First-principles data

* CdTiSO$_{6}$ (P312): GW (G0W0@r²SCAN) calculated lowest direct band-gap energy E$_{dir}$ 4.287 eV